Computed values

Within HSE06, Al3Ba3N5 in C2/c is found to have a calculated minimum direct band gap of 2.93 eV.
double perovskite MoNiBa2O6 was studied in HSE06, where its calculated minimum direct band gap equals 3.71 eV.
KNd(CO3)2 in Pmn21 was studied in HSE06 (remark: 4f levels left out), where its calculated minimum direct band gap equals 6.50 eV and its calculated band-gap energy (incl. SOC) equals 6.30 eV.
Within HSE06, LaHCl2 in P6_3/mmc is found to have a calculated minimum direct band gap of 5.69 eV.
Within HSE06, SnF4 in I4/mmm is found to have a calculated minimum direct band gap of 5.62 eV.
Within HSE06, Lu2Sn2O7 in Fd-3m is found to have a calculated minimum direct band gap of 4.40 eV.
Cu2BeSnSe4 in I-4 was studied in HSE06, where its calculated minimum direct band gap equals 1.23 eV.
Within HSE06, Nb2CdBa3O9 in P-3c1 is found to have a calculated minimum direct band gap of 4.51 eV.